Computed values

Within r2SCAN, the (3-2-12) surface of Sr6MgZr(BO3)6 (R-3) (remark: may be polar) is found to have a surface formation energy of 1.19 J m⁻².